| formula | symmetry | case | functional | remark | result |
|---|---|---|---|---|---|
| *H<sub>2</sub>O → *OH + *H on PF<sub>3</sub>*-precovered Ru(0001), 2.9 PF<sub>3</sub>* nm⁻² | - | simulation cell of 1.02 nm² in the surface plane | r²SCAN+rVV10//rev-vdW-DF2 | not checked against measurements | Δ<sub>r</sub>E for separately adsorbed species -0.45 eV |
| MgO | - | (B<sub>Mg</sub> + Ti<sub>Mg</sub>) complex, charge -1, spin 1, about Cs symmetry, nucleus: O with 5 Mg at 1.98 to 2.06 Å, 4.7 Å from the atom with the most spin | r²SCAN on HSE06 geometries | in a test radical the isotropic part was over 25% off the all-electron value | isotropic ¹⁷O hyperfine constant A<sub>iso</sub> -3.60 MHz; anisotropic part b of the ¹⁷O hyperfine interaction (A∥ = a<sub>iso</sub> + 2b) -0.65 MHz |
| amorphous In-Ga-O with In:Ga = 1:2 | - | O atom (bonded to 1 In and 2 Ga; 3.05 Å from the defect) at an O vacancy holding two H (charge 0; as two H on metals; the missing O was bonded to 2 Ga; nearest metals Ga at 1.7 Å, Ga at 1.9 Å, Ga at 2.6 Å, In at 3.4 Å and In at 3.5 Å) | LAK on r²SCAN geometries | such values missed their lab check; a learned potential made the glass; includes a lasting rearrangement of the glass | NQCC C_Q for ¹⁷O 4.73 MHz |
| amorphous In-Zn-O with In:Zn = 1:5 | - | In atom (bonded to 6 O; 3.60 Å from the defect) at an O vacancy holding one H (charge +1; as H on metal; the missing O was bonded to 4 Zn; nearest metals Zn at 1.9 Å, Zn at 2.0 Å, Zn at 2.0 Å, Zn at 2.6 Å and In at 3.0 Å) | LAK on r²SCAN geometries | such values missed their lab check, which had only other elements; a learned potential made the glass | C_Q(¹¹⁵In) -100 MHz |
| dried amorphous SiO2, with strained, exposed Si and 1.4 free OH per nm² | - | reaction O-H* + WF6 → O-WF5* + HF (first ligand exchange), periodic cell with a 1.45 nm² cross section | transition-state theory on HSE06-D3(BJ)//r²SCAN+rVV10 | r2SCAN+rVV10 missed its lab check on barriers; one patch of a glass that a learned potential made | log10 of the number of barrier crossings per second per free site from the gas at 1 Torr and 100 °C -3.8; log10 of the number of barrier crossings per second per free site from the gas at 1 Torr and 200 °C -2.8; log10 of the number of barrier crossings per second per free site from the gas at 1 Torr and 300 °C -2.2; log10 of the number of barrier crossings per second per free site from the gas at 1 Torr and 400 °C -1.7 |
| exit-channel complex of the gas-phase TiF<sub>4</sub> + GeH<sub>4</sub> → TiHF<sub>3</sub> + GeH<sub>3</sub>F ligand exchange | - | spin multiplicity 1 | ωB97X-D3(BJ) | - | d(Ge–F) for the bond formed by the reaction 1.80 Å; bond order (Mayer) of the Ge–F bond formed on going from reactants to products 0.70 |
| wurtzite GaN | P63mc | Tc on Ga's site, charge +1, spin 1/2, about Cs symmetry, nucleus: Ga with 4 N at 1.92 to 2.01 Å, 3.12 Å from the atom with the most spin | DFT-HSE06 | the isotropic part lacks core polarization | smallest-magnitude principal value of the ⁶⁹Ga hyperfine tensor 76.1 MHz; ⁶⁹Ga A-tensor eigenvalue of intermediate magnitude 76.5 MHz; ⁶⁹Ga principal hyperfine coupling constant (largest in magnitude) 95.4 MHz |
| a-InGaZnO<sub>4</sub> at a low density of 5.53 g/cm³ | - | O atom (neighbours Ga at 1.88 Å (which has 4 O), Ga at 1.89 Å (5 O), Ga at 1.93 Å (5 O)), quenched structure 7, no defects, broadening of 1 eV, energy axis shifted so the ZnO peak matches experiment | r²SCAN with half a core hole | not checked against measurements; a learned potential made the glass | O K-edge absorption cross section at the 1st of 2 peaks 1.29 Mb; O K-edge absorption cross section at the 2nd of 2 peaks 0.89 Mb |
| non-crystalline In–Ga–Zn oxide with [In]:[Ga]:[Zn] = 3:2:1 | - | O atom (bonded to 1 In, 1 Ga and 1 Zn; 2.43 Å from the defect) at an O vacancy holding one H (charge -1; as H on metal; the missing O was bonded to 2 In, 1 Ga and 1 Zn; nearest metals Zn at 1.8 Å, Ga at 2.0 Å, In at 2.2 Å, In at 2.6 Å and In at 3.3 Å) | DFT-r2SCAN | not checked against measurements; a learned potential made the glass; it may ionize in a larger cell; metals trap two of the electrons, and in HSE06 such forms are almost never as stable as charge +1; includes a lasting rearrangement of the glass; without the cell's charged background, about 0.2 eV higher per unit of positive charge; with the core hole its sign may differ | O 1s binding energy shift without final-state effects, relative to the O average in the defect-free film 0.33 eV; O 1s binding energy shift in the initial-state approximation, relative to the same atom without the defect 0.03 eV |
| otherwise H-covered Ge(001)-2×1 | - | reaction Si2H5* + H* → SiH2* + SiH4(g) (elimination from an adsorbed fragment; the group's SiH3 leaves with the other site's H, and its Si atom bonds to that site) at the two atoms of one dimer (Ge-Si2H5 and Ge-H), 2.56 nm² cell | RPBE//r²SCAN+rVV10 | not checked against measurements | reaction energy to the separated products 0.92 eV; ΔE<sub>r</sub> to the adsorbed product state, prior to desorption 1.11 eV; desorption energy of the gas-phase product -0.19 eV |
| boundary diffusion of Mg along the Σ5 (001) TGB in face-centered cubic Al | - | - | DFT-r2SCAN | this method missed its lab check | activation energy for migration of the Mg–vacancy pair on Al sites along [310] 0.57 eV; activation energy for migration of the Mg–vacancy pair on Al sites along [-130] 0.56 eV; E<sub>m</sub> of the Mg interstitial/interstitialcy along [310] 0.76 eV; E<sub>m</sub> of the Mg interstitial/interstitialcy along [-130] 0.76 eV |
| amorphous Ga-Zn-O with Ga:Zn = 1:1 | - | Zn atom (bonded to 4 O; 2.89 Å from the defect) at interstitial H (charge -1; as a hydroxyl; nearest metals Ga at 2.3 Å, Zn at 2.4 Å, Zn at 2.6 Å, Zn at 2.7 Å and Zn at 2.9 Å) | LAK on r²SCAN geometries | such values missed their lab check; a learned potential made the glass; metals trap two of the electrons | C_Q(⁶⁷Zn) 27.2 MHz |
| amorphous HfO2 with 6.7 OH per nm² | - | surface Hf atom (bonded to 6 O, and to N of the adsorbate; 3.1 Å below the adsorbate-free surface's top heavy atom) beside the adsorbed product of the step O-H* + O-Hf(C5H5)(NMe2)2* → (O)2Hf(C5H5)(NMe2)* + HNMe2 (earlier: HfCp(NMe2)3 binds at O-H and loses NMe2 as HNMe2), coverage 0.84 per nm² | r²SCAN ΔSCF on r²SCAN+rVV10 geometries | its lab check passed, but had no case like this; one small patch, and a learned potential made the glass; its calibration, in a metal, may not carry over; the product may have lower forms; less sure for a transition metal in a compound | Hf 4f7/2 BE (vs. E<sub>vac</sub> of the adsorbate-free surface, one-point calibration to experiment) 20.96 eV |
| zinc-blende SiC | - | Mn<sub>i</sub> defect, q = +2, spin state 2S = 5 | DFT-PBEsol | - | isotropic on-site force constant of Mn 24.1 eV/Å² |
| Si<sub>2</sub>N<sub>2</sub>O glass | - | reaction Si-O + H2S → Si-SH + H-O of one molecule with one Si-O bond, at one typical 1.64 Å bond, attacked Si bonded to 1 O and 3 N, leaving O bonded to 2 Si at 133° to the bond, before the molecule arrives | r²SCAN+rVV10 | a learned potential made the glass | Bader effective charge of the Si being attacked 3.12 e; Bader charge on the leaving O atom -1.64 e |
| CdTe | - | Ge<sub>Cd</sub> defect, charge +2, atom: Cd with 4 Te at 2.81 to 2.98 Å, 4.7 Å from the defect | HSE06 ΔSCF on r²SCAN geometries | such values missed their lab check, which had only other elements | Cd 3d XPS chemical shift relative to the defect-free host 0.59 eV |
| NiO(100) at zero adsorbate coverage | - | reaction Ni* + 2 HCl(g) + CO(g) → Ni vacancy holding 2 H + NiCl2(CO)(g) at a top Ni atom (originally bonded to 5 O), lateral cell area of 1.38 nm² | ωB97M-V//r²SCAN+rVV10 | not checked against measurements; another spin state is close in energy | overall reaction energy, normalized per atom removed 0.44 eV |
| gaseous Fe(CO)3(NCMe) | - | name: (acetonitrile)tricarbonyliron | binary-encounter-Bethe (BEB) theory on G0W0 levels//ωB97X-D3(BJ) | not checked against measurements | total electron ionization (EI) cross-section maximum 20.8 Å²; electron impact energy at maximum σ<sub>ion</sub> 90 eV |
| SiH<sub>3</sub>CH<sub>3</sub>* dissociation to SiH<sub>2</sub>CH<sub>3</sub>* + H* over Si-precovered, Si-terminated Mo<sub>3</sub>Si(110) (8.9 adatoms/nm²) | - | simulation cell of 1.35 nm² in the surface plane | r²SCAN+rVV10//rev-vdW-DF2 | the same calculation in rev-vdW-DF2 missed its lab check on clean surfaces' barriers; the barrier may be too low, as DFT didn't follow the whole path; it binds differently on the clean surface | transition-state energy relative to that on the clean surface, both referenced to the gas phase 1.26 eV |
| Si(100)(2×1) with 0.5 ML OH and 0.5 ML H paired on each dimer, with OH confined to one side of the row | - | N atom (in C6H19AlN3; bonded to 2 C and Al) of reacted Al(NMe2)3 (turned into C6H19AlN3 (with H from the slab, on O)), θ = 0.85 nm⁻² | PBEsol ΔSCF on r²SCAN+rVV10 geometries | its lab check passed, but had no case like this; the surface is metastable, as it has a lower form; other products may be lower | N 1s BE (vs. E<sub>vac</sub> of the adsorbate-free surface, one-point calibration to experiment) 402.66 eV |
| first transition state in the aqueous cleavage of the Si-H bond of SiH(GeH3)2-H (a cluster model of SiGe) by water (helped by NH3) | - | 3 further explicit waters, etchant at 1 mol/L, associative path; at this point: Si-O forms and H transfer | B3LYP-D4/C-PCM | - | interatomic distance r(Si-H) for the bond to the departing group 1.487 Å; magnitude of the imaginary wavenumber 126 cm-1; forming Si–O bond distance 2.251 Å; attack angle relative to the bond to the leaving group 81 deg |
| O-vacancy defect near the interface between SiO<sub>2</sub> and GaN(1-100) | - | 4.5 Å inside amorphous SiO<sub>2</sub> from interface 1, site coordinated by 2 Si, Fermi level at the valence band maximum of GaN, relative to O<sub>2</sub> molecules | HISS | one site in one model; not checked against measurements | formation energy, charge state +1 4.96 eV; formation energy, charge state 0 5.72 eV |
| Al-site-doped AlP (F-43m) with 3.8×10²⁰ Ge atoms per cm³ (1.56% of that sublattice) | - | regular array of uncharged dopant atoms, r2SCAN-optimized cell of the undoped host, site point group -43m | DFT-r2SCAN | not checked against measurements | mean nearest-neighbour distance of germanium 2.388 Å; displacement Δr of Ge relative to the host lattice site 0.00 Å; average nearest-neighbor distance of the replaced atom in the undoped crystal 2.372 Å |
| amorphous In-Ga-O with In:Ga = 1:5 | - | Ga atom (bonded to 5 O at 1.88 to 1.97 Å), melt-quench model no. 7, without defects | LAK on r²SCAN geometries | such values missed their lab check; a learned potential made the glass | ⁷¹Ga quadrupolar coupling constant C_Q 19.6 MHz |